First-principles data

[PBEsol] MgAgBi (space group P6_3mc): E_form = -0.10 eV/atom